Computed values

r²SCAN gives H_i in amorphous InGaZnO4 generated with a cooling rate of 270 K/ps (realization no. 8 of the 168-atom cell) (remark: a learned potential made the glass; not checked against measurements) a mean energy over all O sites, relative to the most stable form found (charge +1) of 0.72 eV and a standard deviation of the energy over all O sites (charge +1) of 0.39 eV.